compound & system & theory & remark & vacuum level shift ΔE_vac due to adsorption [eV] & absolute net spin population of the adsorbate from Hirshfeld analysis [μB] \\
\hline
atomic N adsorbed on Si(111), with one F on each top Si atom & coverage 0.87 per nm² & r2SCAN+rVV10 & an idealized termination & -0.14 & 0.04 \\